Calculated properties

Task: estimate the r2SCAN result for an O atom (bonded to 4 In; to 3 In without the defect; 3.02 Å from the defect) at an O vacancy holding one H (charge -1; as H on metal; the missing O was bonded to 3 In and 1 Ga; nearest metals Ga at 1.7 Å, In at 1.8 Å, In at 2.5 Å, Ga at 3.6 Å and Ga at 3.7 Å) in a-InGaO (In:Ga = 1:1) (remark: not checked against measurements; a learned potential made the glass; metals trap two of the electrons, and in HSE06 such forms are almost never as stable as charge +1; without the cell's charged background, about 0.2 eV higher per unit of positive charge; with the core hole its sign may differ).
Answer: initial-state O 1s binding-energy shift (relative to its element's mean in the defect-free film) -0.20 eV and initial-state O 1s binding-energy shift (relative to the same atom without the defect) 0.31 eV

Q: What does r²SCAN+rVV10 give for one H2O molecule in amorphous SiO2 (at one cell's bottleneck, centred 2.48 Å from the nearest atom of the undisturbed glass, closest contact H to O 1.86 Å, at the transition state) (remark: a learned potential made the glass; the gas only turns or shifts at the saddle; the barrier is only a lower bound for its path; one of the path's saddles is unconfirmed, so the barrier may be too low; the top is approximate, as no saddle converged)?
A: The harmonic wavenumber of the guest with the glass held still (7th highest mode) is 220 cm-1 and the harmonic wavenumber of the guest with the glass held still (8th highest mode) is 100 cm-1.

Q: What does RPBE-D3//r²SCAN+rVV10 give for HCOOH adsorbed on hydroxylated m-HfO₂(-111), 2.3 terminal + 2.3 bridging OH nm⁻² (coverage 0.76 per nm², reacted: split into CHO2 (on Hf) and H (on O), 1 O-H bond opened) (remark: not checked against measurements; other products may be lower)?
A: The reactive adsorption energy from the gas (negative if exothermic) is -1.91 eV.

Q: What does r²SCAN-D4//ωB97X-D3(BJ) give for the gas-phase ion-pair process e⁻ + CoCl(OH) → CoCl⁺ + OH⁻ + e⁻ (remark: not checked against measurements)?
A: The thermochemical threshold energy at 0 K is 11.26 eV.

Task: estimate the r²SCAN on r²SCAN+rVV10 geometries result for the 180° domain wall on (10-10) in wurtzite Ga0.917La0.083N (the zigzag inversion boundary IDB*, one random arrangement of 216 sites) (remark: not checked against measurements).
Answer: wall energy 216 mJ/m² and mean barrier for the wall to move one step, held flat 532 mJ/m²

Q: What does B3LYP-D4/C-PCM with no outer waters give for aqueous [TiO(OH)4]²⁻ (distorted square pyramidal, singlet)?
A: The O-H bond length of the most positive H is 0.968 Å, the zero-point energy is 137.0 kJ/mol and the coordination number of Ti is 5.

Q: What does r2SCAN give for a Zn atom (bonded to 4 O; 2.46 Å from the defect) at an O vacancy holding two H (charge +2; as one H on metal and a hydroxyl; the missing O was bonded to 2 In, 1 Ga and 1 Zn; nearest metals Ga at 2.0 Å, In at 2.2 Å, Zn at 2.5 Å, In at 2.5 Å and Zn at 3.2 Å) in InGaZnO₄ (amorphous) (remark: such values missed their lab check; a learned potential made the glass)?
A: The quadrupole coupling C_Q of ⁶⁷Zn is -21.9 MHz and the field-gradient asymmetry η is 0.77.

Q: What does RPBE on rescaled rev-vdW-DF2 geometries give for W_Rh in RhAl(110) (Al/Rh-terminated, site depth 0.2 Å) (remark: the same calculation in rev-vdW-DF2 missed its lab check on pure metals)?
A: The substitution energy (W taken from solid W, Rh returned to solid Rh) is 3.54 eV and the segregation energy (from the like site 4.3 Å deep, negative if this site is favored) is 0.15 eV.

Q: What does harmonic transition-state theory on optB88-vdW//rev-vdW-DF2 give for the reaction Rh(MeCp)(chd)* + O* → Rh(cyclo[C(CH2)CHCHCHCH])(chd)* + OH* on Rh(211) (chd: 1,3-cyclohexadiene) (remark: the same calculation in rev-vdW-DF2 missed its lab check on barriers; a bond is so stretched that an adsorbate may be little more than its pieces)?
A: The log10 of the backward rate constant in s⁻¹ (300 °C, per site at unit coverages) is -9.6.

Task: estimate the LAK with a full core hole on r²SCAN geometries result for an O atom (neighbours Ga at 1.84 Å (which has 4 O), Zn at 1.99 Å (4 O), Zn at 2.02 Å (4 O)) in amorphous phase of In-Ga-Zn-O with 1:1:4 cation stoichiometry (quenched sample no. 1, free of defects, convolved with a 1 eV broadening function, energies calibrated on the observed peak of ZnO) (remark: such values missed their lab check; a learned potential made the glass).
Answer: onset of the O K-edge absorption (where the cross-section reaches 0.25 Mb) 531.76 eV, centroid of the O K-edge absorption (over 528 to 548 eV) 538.73 eV, peak energy of the O K-edge absorption (1st of 4 peaks) 533.9 eV, peak energy of the O K-edge absorption (2nd of 4 peaks) 537.0 eV, peak energy of the O K-edge absorption (3rd of 4 peaks) 539.1 eV and peak energy of the O K-edge absorption (4th of 4 peaks) 542.5 eV

Task: estimate the transition-state theory on rev-vdW-DF2//r²SCAN+rVV10 result for the reaction [C5H7O2]* + Hf(OtBu)4 → OtBu* + [C5H7O2]Hf(OtBu)3* (Hf(OtBu)4 = tetrakis(tert-butoxo)hafnium) at a full inhibitor layer of acetylacetone (enol) (bound by Hacac → C5H7O2* + ½ H2; 2.7 per nm²) on bare Cu(111) (1.48 nm² cell, gas at 10 Pa) (remark: not checked against measurements; a product has no bond to the surface, and might desorb; from a constrained structure, not a true saddle; with estimated vibrations).
Answer: log10 of the net rate per site in s⁻¹, ignoring competing reactions (150 °C) -15.0, log10 of the net rate per site in s⁻¹, ignoring competing reactions (250 °C) -13.0 and log10 of the net rate per site in s⁻¹, ignoring competing reactions (350 °C) -11.6

Task: estimate the HSE06 result for an O vacancy near the interface of amorphous Al2O3 on amorphous InGaZnO4 (1.2 Å into the amorphous Al2O3 from interface 1, at a site bonded to 2 Al + 1 Ga) (remark: one site in one model; includes a wider rearrangement of the stack; not converged with the cell's size; a lower structure may be missing; this method missed its lab check).
Answer: effective correlation energy U (charge +1) -1.71 eV

Task: estimate the binary-encounter-Bethe (BEB) theory on Hartree-Fock orbitals with an ωB97M-V threshold result for gaseous CuCp(PH3) (name: (cyclopentadienyl)(phosphine)copper) (remark: not checked against measurements; Hartree-Fock's electronic state may differ from DFT's).
Answer: electron-impact ionization rate coefficient (Maxwellian electrons, kT = 2 eV) 1.2e-15 m³/s, electron-impact ionization rate coefficient (Maxwellian electrons, kT = 3 eV) 6.1e-15 m³/s, electron-impact ionization rate coefficient (Maxwellian electrons, kT = 5 eV) 2.8e-14 m³/s and electron-impact ionization rate coefficient (Maxwellian electrons, kT = 10 eV) 1.2e-13 m³/s

Task: estimate the r²SCAN-D4/SMD//B3LYP-D4 result for the aqueous cleavage of the Si-H bond of Si(OSiH3)3-H (a cluster model of silicon's native oxide) by F⁻ with NH4⁺ (3 further explicit waters, etchant at 1 mol/L, its parts already together, associative path) (remark: this method missed its lab check; the change with temperature is unreliable; B3LYP-D4 and ωB97M-V disagree, so the saddle may be misplaced).
Answer: log10 of the Eyring rate per bond in s⁻¹ (80 °C, 1 mol/L of preassociated etchant) 1.9

Q: What does r²SCAN+rVV10//rev-vdW-DF2 give for CH3CH2CH2CH3 adsorbed on Si-terminated ZrSi2(021) (axes c < a < b) (remark: the same calculation in rev-vdW-DF2 missed its lab check on binding energies)?
A: The harmonic free energy of adsorption at 10 Pa (200 °C) is 0.75 eV, the harmonic free energy of adsorption at 10 Pa (300 °C) is 0.97 eV and the harmonic free energy of adsorption at 10 Pa (400 °C) is 1.18 eV.

Q: What does PBE0-D3(BJ)//ωB97X-D3(BJ) give for the gas-phase electron-impact dissociative ionization e + WF₃Cl₃ → WF₂Cl₃⁺ + F + 2e (remark: not checked against measurements)?
A: The thermochemical threshold energy at 0 K is 12.64 eV.